DFT results

1. *N2H4 → *NH2NH + *H on CH2CHCH2*-precovered Mo(321), 2.7 CH2CHCH2* nm⁻², 1.11 nm² cell: r2SCAN+rVV10//rev-vdW-DF2 (remark: not checked against measurements; the layer rearranges into a higher form than its reference, and a lower one may exist) reaction energy (each species adsorbed separately) -1.08 eV
2. (01-12) surface of α-AlF3 at its pentacoordinate site, ligand transfer F* + HBr → Br* + HF, which hands Br to a top Al atom (originally bonded to 5 F), 1.92 nm² cell: rev-vdW-DF2//r2SCAN+rVV10 (remark: not checked against measurements; the ligand ends on another atom) reaction energy (from the separated reactants to the separated products) 0.38 eV
3. formation of cyclo[C(CH3)CCCHCH(O)]* and H* from cyclo[C(CH3)CH(O)CHCCH]* on the Ir(100) facet: r2SCAN+rVV10//rev-vdW-DF2 (remark: not checked against measurements) reaction energy (each species adsorbed separately) -0.15 eV
4. bond scission HCOOH(a) → CHOH(a) + O(a) on Ru(10-15) with an ethylbenzene adlayer of 1.8 molecules/nm², 1.69 nm² cell, PhEt: ethylbenzene: RPBE//rev-vdW-DF2 (remark: not checked against measurements; an adsorbed state may be short-lived) reaction energy (each species adsorbed separately) -0.81 eV
5. amorphous Al3O3N, reaction Al-O + HCl → Al-Cl + H-O of one molecule with one Al-O bond, at one 1.95 Å bond picked for a low transition state, with the attacked Al bonded to 4 O and 1 N, and the leaving O to 3 Al at angles of 109° and 138° to the bond: r2SCAN on r2SCAN+rVV10 geometries (remark: the same calculation in r2SCAN+rVV10 missed its lab check on reaction energies; a learned potential made the glass; other bonds change too; the search is unsure in glasses with a metal; the molecule falls apart with no barrier) reaction energy (from the free gas and the empty glass, negative if favourable) 1.03 eV
6. reaction Al(N(CH3)2)2(hfac)* → Al(N(CH3)2)2* + hfac* on Al/Cu-terminated η2-CuAl(001) (axes b < c < a), hfac: hexafluoroacetylacetonate: RPBE//rev-vdW-DF2 (remark: this method puts whole depositions too far uphill) reaction energy (each species adsorbed separately) -0.04 eV
7. the reaction SiCl4* → SiCl3* + Cl* on Si-terminated IrSi(011) (axes b < a < c) precovered with 10.2 P per nm², 1.57 nm² cell: r2SCAN+rVV10//rev-vdW-DF2 (remark: not checked against measurements; the surface itself rearranges; the layer rearranges into a higher form than its reference, and a lower one may exist; an adsorbed state may be short-lived) reaction energy (each species adsorbed separately) 0.24 eV
8. Al(CH3)Br* → Al(CH3)* + Br* on the Al-terminated D0₂₃ ZrAl3(110) surface: r2SCAN+rVV10//rev-vdW-DF2 (remark: this method puts whole depositions too far uphill) reaction energy (each species adsorbed separately) -0.16 eV
9. reaction CO* → C* + O* on Ru/Si-terminated CsCl-type RuSi(110) precovered with 6.2 CO per nm², 0.97 nm² cell: rev-vdW-DF2 (remark: not checked against measurements) reaction energy (each species adsorbed separately) 0.44 eV
10. dimerized Si0.5Ge0.5(100)-(2×1) with all dimer atoms singly capped by hydrogen, etch step H(g) → H (on the site's neighbour Si), with the surface's Ge-Si parted (the first reaction of H• near the Si-Si back bond of (*GeH)(*Si)2SiH), near the site: one Si that starts bonded to Si at 2.35, Ge at 2.38, Ge at 2.40 and Ge at 2.41 Å, 1.22 nm² cell: HSE06-D3(BJ)//r2SCAN+rVV10 (remark: not checked against measurements; one random arrangement of the alloy) reaction energy (from the separated reactants to the product) -1.08 eV
11. elementary step CH3CHCH2N(CH3)CH3* → CH3N(CH3)CH2CHCH2* + H* on the Al/Cu-terminated θ-CuAl2(101) surface: r2SCAN+rVV10//rev-vdW-DF2 (remark: not checked against measurements) reaction energy (each species adsorbed separately) -0.04 eV
12. otherwise hydrogen-terminated Ge(001) 2x1 surface, reaction GeH2* → Ge* + H2(g) (elimination from an adsorbed fragment; the group's H leaves with one of its own H atoms) bridging neighbouring atoms of two dimers in one row (Ge and Ge), 2.56 nm² cell: HSE06-D3(BJ)//r2SCAN+rVV10 (remark: not checked against measurements) reaction energy (to the separated products) 0.58 eV, reaction energy (to the adsorbed products, before desorption) 0.55 eV, desorption energy of the gaseous product 0.04 eV
13. splitting of CH3C(CH)NCHCH* into CH3CCH* and CHCHN* on the (010) face of NiSi terminated by nickel and silicon (b the shortest axis, c the longest): r2SCAN+rVV10//rev-vdW-DF2 (remark: not checked against measurements) reaction energy (each species adsorbed separately) -0.23 eV
14. amorphous phase of Al2SiO5, reaction Si-O + H2 → Si-H + H-O of one molecule with one Si-O bond, at one 1.57 Å bond picked for a low transition state, with the attacked Si bonded to 4 O, and the leaving O to 1 Si and 1 Al at an angle of 147° to the bond: PBE0-D3(BJ) on r2SCAN+rVV10 geometries (remark: the same calculation in r2SCAN+rVV10 missed its lab check on reaction energies; a learned potential made the glass; the search is unsure in glasses with a metal; the attacked bond doesn't fully break) reaction energy (from the free gas and the empty glass, negative if favourable) 0.79 eV
15. SiF4(ads) → SiF3(ads) + F(ads) on CoSi2(110) with mixed Co/Si termination: optB88-vdW//rev-vdW-DF2 (remark: not checked against measurements) reaction energy (each species adsorbed separately) -0.41 eV
16. reaction HCOOH* → HCO* + OH* on Rh(211) precovered with 1.7 hfac per nm², 1.78 nm² cell, hfac: hexafluoroacetylacetonate: r2SCAN+rVV10//rev-vdW-DF2 (remark: not checked against measurements; the layer has a lower arrangement that the search missed; the search may have missed a lower arrangement of the layer; the slab's lower magnetic state isn't used) reaction energy (each species adsorbed separately) -0.50 eV
17. the reaction Me-amd* → CH3NC(CH3)NCH2* + H* on Al-terminated Ni2Al3(10-11), Me-amd: N,N'-dimethylacetamidinate: optB88-vdW//rev-vdW-DF2 (remark: not checked against measurements) reaction energy (each species adsorbed separately) -0.27 eV
18. dissociation of adsorbed SiH2Cl2 into SiHCl2* and H* on Si-terminated NbSi2(10-12) bearing 3.9 N(CH3)2 per nm², 1.53 nm² cell: r2SCAN+rVV10//rev-vdW-DF2 (remark: not checked against measurements; an adsorbed state may be short-lived; it may split as it lands; the surface itself rearranges; the layer rearranges into a higher form than its reference, and a lower one may exist) reaction energy (each species adsorbed separately) -0.22 eV
19. amorphous Si36O75H6 cell representing SiO2 with one OH per six silicon atoms, reaction Si-OH + CH3OH → Si-OCH3 + H2O of one molecule with one Si-OH bond, lowest found in a search over such bonds: rev-vdW-DF2 on r2SCAN+rVV10 geometries (remark: the same calculation in r2SCAN+rVV10 missed its lab check on reaction energies; the glass is a bond-switching model) reaction energy (from the free gas and the empty glass, with the by-product removed to the gas, negative if favourable) -0.19 eV
20. α-cristobalite SiO2(101) with 4.9 single silanols per nm², reaction Zn-O-H* + SiH(NMe2)3 → Zn-O-SiH(NMe2)2* + HNMe2 (next cycle's ligand exchange; following O-H* + ZnMe2 → O-ZnMe* + CH4 and then O-ZnMe* + H2O → O-Zn(OH)* + CH4; the grafted Zn is bonded to one O and one OH of the surface), 1.63 nm² cell: rev-vdW-DF2//r2SCAN+rVV10 (remark: not checked against measurements; the by-product is still bonded; the reference surface relaxed to a lower form) reaction energy (from the separated reactants to the adsorbed products, before desorption) -0.63 eV, desorption energy of the gaseous product 0.01 eV
21. reaction Ni(CH2CHCH2)(Cp)* → Ni(CH2CHCH)(Cp)* + H* on Al-terminated NiAl(100): rev-vdW-DF2 (remark: this method puts whole depositions too far uphill) reaction energy (each species adsorbed separately) -0.39 eV
22. hydroxylated rutile SnO2(110) with 4.7 on-top OH and 4.7 bridging OH per square nanometre, reaction O-H* + Hf(NMe2)4 → O-Hf(NMe2)3* + HNMe2 (first ligand exchange), 1.29 nm² cell: RPBE//r2SCAN+rVV10 (remark: not checked against measurements; charge probably enters the slab's conduction band, so it's sensitive to the k-mesh and method; sensitive to the slab's thickness) reaction energy (from the separated reactants to the separated products) -0.23 eV, desorption energy of the gaseous product -0.27 eV
23. (100)-oriented HfF4 surface, ligand transfer F* + SiBr4 → Br* + SiFBr3, which hands Br to a top Hf atom (originally bonded to 6 F), 1.52 nm² cell: HSE06-D3(BJ)//r2SCAN+rVV10 (remark: not checked against measurements; the product has a lower form) reaction energy (from the most strongly bound state found to the separated products) 0.96 eV
24. surface reaction Ti(cyclo[CCHCHCHCH])(ads) → Ti(ads) + cyclo[CCHCHCHCH](ads) on Ti5Si3(0001) (Si/Ti termination): r2SCAN+rVV10//rev-vdW-DF2 (remark: this method puts whole depositions too far uphill; run without spin, with rev-vdW-DF2's change with spin added; the program warned about an electronic state) reaction energy (each species adsorbed separately) 0.43 eV
25. the reaction NO* → N* + O* on Hf/N-terminated HfN(100): r2SCAN+rVV10//rev-vdW-DF2 (remark: not checked against measurements) reaction energy (each species adsorbed separately) -1.56 eV
26. the reaction Ti(cyclo[CCHCHCHCHCH])(C6H6)* → Ti(C6H6)* + cyclo[CCHCHCHCHCH]* on Si-terminated TiSi(210) (axes b < c < a): rev-vdW-DF2 (remark: this method puts whole depositions too far uphill; an adsorbate's ring lies on the surface, and has nearly left its metal) reaction energy (each species adsorbed separately) 0.04 eV
27. reaction CuI* + Zn* → ZnI* + Cu* on Cu(111): r2SCAN+rVV10//rev-vdW-DF2 (remark: this method puts whole depositions too far uphill; an adsorbate has partly split) reaction energy (each species adsorbed separately) 0.19 eV
28. amorphous Si3N4 with NH2 and NH surface densities of 4.3 and 4.3 nm⁻², etch step (*N)SiF3 + HF(g) → *NH + SiF4(g) (HF breaking the last Si-N back bond, with a neighbouring group of the surface as the proton's relay; once the site has reacted with 2 HF; the site also has a dative bond to *NH2), at the Si that starts bonded to F at 1.61, F at 1.61, F at 1.63, N at 1.73 and N at 2.15 Å, whose 1.73 Å bond breaks, 1.16 nm² cell: HSE06-D3(BJ)//r2SCAN+rVV10 (remark: not checked against measurements; its edge-sharing tetrahedra may be unusually reactive; one patch of a glass that a learned potential made; one site of one small amorphous model; the surface is metastable, as it has a lower form) reaction energy (from the separated reactants to the separated products) -0.34 eV, reaction energy (from the separated reactants to the adsorbed products, before desorption) -1.04 eV, desorption energy of the gaseous product 0.69 eV
29. *Al(C2H5)3Cl + *RuCl(CO)3 → *Al(C2H5)2Cl + *Ru(C2H5)Cl(CO)3 on the mixed Al/Ru-terminated RuAl(110) surface: rev-vdW-DF2 (remark: this method puts whole depositions too far uphill; a bond is so stretched that an adsorbate may be little more than its pieces; a ligand is bound by another atom than usual) reaction energy (each species adsorbed separately) -1.08 eV
30. Cl/Si(100)-(2×1) with Cl-Si-Si-Cl dimers, etch step (*Si)2(*SiCl)SiCl + FNO(g) → (*Si)(*SiCl)SiClF + *Si(NO) (FNO breaking the Si-Si back bond), 1.18 nm² cell: HSE06-D3(BJ)//r2SCAN+rVV10 (remark: not checked against measurements; other bonds change too) reaction energy (from the separated reactants to the product) -5.47 eV
31. adsorbate-free β-Mo2N(001), etch step *NH + HBr(g) → Br (on 3 Mo) + *NH-H (HBr splitting its H-Br bond; once the site has reacted with 1 HBr), 1.44 nm² cell: RPBE//r2SCAN+rVV10 (remark: not checked against measurements; its electronic state is in doubt; r2SCAN+rVV10's magnetism here may be an artefact; the surface is metastable, as it has a lower form) reaction energy (from the separated reactants to the product) -1.45 eV
32. amorphous SiO_x (x = 1.5) in a supercell of composition Si44O66, reaction Si-O + H2 → Si-H + H-O of one molecule with one Si-O bond, at one 1.62 Å bond picked as typical, with the attacked Si bonded to 3 O and 1 Si, and the leaving O to 2 Si at an angle of 148° to the bond: r2SCAN+rVV10 (remark: this method missed its lab check on reaction energies; the glass is a bond-switching model) reaction energy (from the free gas and the empty glass, negative if favourable) 1.78 eV